Compound & System & Functional & Remark & Core-level Si 2p binding-energy shift (relative to the mean line inside the 4H-SiC without the defect) [eV] \\
\hline
nitrided SiO2 on the polar faces of 4H-SiC & Si atom (bonded to 3 C at 1.97 to 2.01 Å; 3.0 Å from the defect's centre; 0.5 Å into the 4H-SiC from the interface at the Si face (0001) of 4H-SiC) at an O vacancy with added H (charge -1; 1.6 Å into the amorphous SiO2 from the interface at the Si face (0001) of 4H-SiC) in a stack & r2SCAN ΔSCF on HSE06 geometries & atoms' shifts narrowly missed their lab check; one small model of the interface; a lower structure may be missing; the frozen core made Si's shifts 12% too large in test molecules & -2.27 \\